Calculated properties

Ir5Ni [Amm2], at 4 GPa / r2SCAN meta-GGA / density of states within about 0.2 eV of the Fermi level 1.288 states/eV per atom
kotulskite (palladium monotelluride), +3.38% shear, axes [1-100] and [0001] / HSE03 / density of states within about 0.2 eV of the Fermi level 0.386 states/eV per atom / mean Fermi velocity 6.666 10⁵ m/s
SrCaMg2Ag4 [Pmm2], +2.4% biaxial strain in the (010) plane / AM05 / density of states within about 0.2 eV of the Fermi level 0.458 states/eV per atom
Ag5Au2 [C2/m], +1% biaxial strain in the (100) plane / DFT (PBEsol) / density of states within about 0.2 eV of the Fermi level 0.265 states/eV per atom / energy relative to the unstrained cell 1.193 meV/atom / mean in-plane stress, positive in tension 1.150 GPa
A15 InNb3, under biaxial strain of +2% in the (001) plane, other dimensions fixed / MS0 / density of states within about 0.2 eV of the Fermi level 1.496 states/eV per atom / energy relative to the unstrained cell 15.29 meV/atom / mean in-plane stress, positive in tension 6.664 GPa
CGePb [#164] / optB88-vdW / density of states within about 0.2 eV of the Fermi level 0.154 states/eV per atom
BPd3Yb [#221] / EV93 / density of states within about 0.2 eV of the Fermi level 0.728 states/eV per atom
CoPd3PtRu5 [#25], in the Fe5CoPd3Pt lattice / DFT (PBEsol) / density of states within about 0.2 eV of the Fermi level 1.246 states/eV per atom / spin polarisation near the Fermi level -2.11 % / largest spin moment on one atom 1.123 μB
FeNi4Pt4 [#139], uniaxial strain ε = -1.6% along [100] / DFT (PBEsol) / density of states within about 0.2 eV of the Fermi level 0.957 states/eV per atom / spin polarisation near the Fermi level -23.91 % / largest spin moment on one atom 2.946 μB / energy relative to the unstrained cell 3.187 meV/atom / uniaxial stress, positive in tension -5.065 GPa
TaV5 [#164] / DFT-LDA / density of states within about 0.2 eV of the Fermi level 1.661 states/eV per atom
AgAl3Cu [#44] / DFT (PBEsol) / density of states within about 0.2 eV of the Fermi level 0.343 states/eV per atom
trinickel phosphide (Ni3P) [#182] / DFT-LDA / density of states within about 0.2 eV of the Fermi level 0.400 states/eV per atom
Co2Ni5Sn [#139] / DFT (PBEsol) / density of states within about 0.2 eV of the Fermi level 1.016 states/eV per atom / spin polarisation near the Fermi level -50.95 % / largest spin moment on one atom 1.717 μB
AlAu6La2 [#164] / r2SCAN meta-GGA (remark: doubtful) / density of states within about 0.2 eV of the Fermi level 0.394 states/eV per atom
NbS2Se4Sn2 [#156], under biaxial strain of +1.2% in the (0001) plane / WC / density of states within about 0.2 eV of the Fermi level 0.593 states/eV per atom
Bi2O2Te [I4/mmm], +0.8% biaxial strain in the (100) plane / DFT (PBEsol) / density of states within about 0.2 eV of the Fermi level 0.058 states/eV per atom / energy relative to the unstrained cell 0.750 meV/atom / mean in-plane stress, positive in tension 0.914 GPa
Ni2CoAl3 [P4/mmm] / WC / density of states within about 0.2 eV of the Fermi level 0.502 states/eV per atom
Cs2Ru4As3P [Amm2] / r2SCAN meta-GGA / density of states within about 0.2 eV of the Fermi level 0.529 states/eV per atom
Cr3Sn [Pm-3n] / AM05 / density of states within about 0.2 eV of the Fermi level 0.935 states/eV per atom
Rh3AgCu2Al2 [Pmmm], -0.8% uniaxial strain along [010] / HSE06 hybrid DFT / density of states within about 0.2 eV of the Fermi level 0.208 states/eV per atom / energy relative to the unstrained cell 0.529 meV/atom / uniaxial stress, positive in tension -1.773 GPa
TaZn3 [I4/mmm] / AM05 / density of states within about 0.2 eV of the Fermi level 0.648 states/eV per atom
MoNb5Sn2 [#115], under biaxial strain of -3% in the (001) plane / r2SCAN+rVV10 / density of states within about 0.2 eV of the Fermi level 0.786 states/eV per atom
Au3Nb4 [#191] / WC / density of states within about 0.2 eV of the Fermi level 0.976 states/eV per atom
AlPt8 [#139], uniaxial ε_[001] = -3%, ε⊥ = 0 / SCAN / density of states within about 0.2 eV of the Fermi level 0.809 states/eV per atom